- ZB GaAs, Mg_i defect, in the lowest-lying minimum on its diffusion path: DFT (PBEsol) (remark: a rival form or path lies close; the same calculation in r2SCAN missed its lab check) one third of the trace of the isotropic elastic dipole tensor, Tr(P)/3, in the +2 charge state with the Fermi energy at the valence-band edge (positive if the defect expands the lattice) 9.4 eV
- Au in #225, Mg_Au defect: r2SCAN meta-GGA (remark: the same calculation in PBEsol missed its lab check) diagonal component of the isotropic elastic dipole tensor, P_11 = P_22 = P_33 (positive for lattice expansion) -0.9 eV
- MgO in #225, Pb_Mg defect, lowest-energy structure taken separately for each charge: r2SCAN meta-GGA (remark: not checked against measurements) one third of the trace of the isotropic elastic dipole tensor, Tr(P)/3, in the +2 charge state with the Fermi energy at the valence-band edge (positive if the defect expands the lattice) 14.2 eV
- cubic diamond (C), Na_i defect, in the lowest-lying minimum on its diffusion path: HSE06 hybrid DFT (remark: the same calculation in r2SCAN missed its lab check) one third of the trace of the isotropic elastic dipole tensor, Tr(P)/3, in the +1 charge state with the Fermi energy at the valence-band edge (positive if the defect expands the lattice) 39.7 eV
- L12 ScAl3, Li_Sc defect: r2SCAN meta-GGA (remark: not checked against measurements) diagonal component of the isotropic elastic dipole tensor, P_11 = P_22 = P_33 (positive for lattice expansion) -1.5 eV
- Rh in Fm-3m, Sn on Rh's site: r2SCAN meta-GGA (remark: the same calculation in PBEsol missed its lab check) diagonal component of the isotropic elastic dipole tensor, P_11 = P_22 = P_33 (positive for lattice expansion) 9.6 eV
- CsCl-type AlNi, Li_Ni defect: RPBE (remark: not checked against measurements) diagonal component of the isotropic elastic dipole tensor, P_11 = P_22 = P_33 (positive for lattice expansion) 2.5 eV
- diamond cubic Si in Fd-3m, interstitial Re, in its lowest form at each charge: r2SCAN meta-GGA one third of the trace of the isotropic elastic dipole tensor, Tr(P)/3, in the -1 charge state with the Fermi energy at the valence-band edge (positive if the defect expands the lattice) -1.2 eV
- Ge-I, Cu_Ge defect, lowest-energy structure taken separately for each charge: r2SCAN meta-GGA (remark: the spin is unsure) principal value of the isotropic elastic dipole tensor, P, for q = 0 (positive = expansive) -1.7 eV
- rock-salt TiN in #225, Fe_Ti defect: DFT (PBEsol) (remark: not checked against measurements) diagonal component of the isotropic elastic dipole tensor, P_11 = P_22 = P_33 (positive for lattice expansion) -1.1 eV
- 3C-SiC in F-43m, interstitial Zn, in the lowest form on its migration path: HSE06 hybrid DFT (remark: not checked against measurements) one third of the trace of the isotropic elastic dipole tensor, Tr(P)/3, in the +2 charge state with the Fermi energy at the valence-band edge (positive if the defect expands the lattice) 17.7 eV
- B1 ZrN, Cr_Zr defect: r2SCAN meta-GGA (remark: not checked against measurements) diagonal component of the isotropic elastic dipole tensor, P_11 = P_22 = P_33 (positive for lattice expansion) -8.2 eV